[r2SCAN] Ru₂Si₃ (ruthenium sesquisilicide) (I4/mmm, no. 139), on the lattice of Ru2Al3 (remark: doubtful: a missing or small moment may come from starting with too little spin, or none; without LO-TO splitting): highest Γ-point phonon frequency = 372 cm^-1